MgMn2Se3 in Cmcm, biaxially strained by +3% in the (001) plane; mBJ; highest spin magnetic moment among all atomic sites: 4.317 Bohr magnetons
NbRu in P4/mmm; RPBE; N(E) within ~0.2 eV of EF: 1.236 states/eV per atom; mean magnitude of the group velocity on the Fermi surface: 4.277 10⁵ m/s
cadmium(II) iodide, two-dimensional crystal; WC (remark: without LO-TO splitting); highest phonon wavenumber at q = 0 (without LO–TO splitting): 157 cm-1
CoPdPtRu in Pmmm; LDA (remark: doubtful: it includes the strain energy of another functional's geometry); E_form: 0.2 eV/atom
B2Br8LiNa in Amm2; LDA; computed Eg: 4.3 eV
Mg2MoO7Si in Cm; PBEsol; hole eff. mass (directional harmonic avg.): 3.200 m₀
Co5Fe4Pt in Cmmm, uniaxial [001] strain of -1%; LDA; N(E) within ~0.2 eV of EF: 1.057 states/eV per atom; spin polarization near EF: -62.32 %; highest spin magnetic moment among all atomic sites: 2.611 Bohr magnetons
Ga6SSe2Te6, two-dimensional crystal; PBE; computed Eg: 0.0 eV
Mg3PAs in Pmm2, +2% biaxial strain in the (001) plane; PBE+D3; computed Eg: 1.0 eV
MgO5Sb2 in Cmcm; PBE; computed Eg: 0.0 eV
PdCoNi2 in P-6m2; PBE; magnetization M: 0.8 μ_B/atom
Hf4N6NbZr in P3m1; PET-OMat-S (machine-learned potential); stiffness matrix element C44: 173.4 GPa; Voigt-Reuss-Hill Poisson ratio ν_VRH: 0.276; polycrystalline longitudinal sound velocity: 6.074 km/s; transverse sound velocity vt of the polycrystalline aggregate: 3.378 km/s; θD from the mean sound velocity: 494.2 K